When the (010) surface plane of orthorhombic Ti5CN4 (Immm) (4.3 Å film) is calculated with SevenNet-0 (machine-learned potential), the E_surf is 1.54 J/m².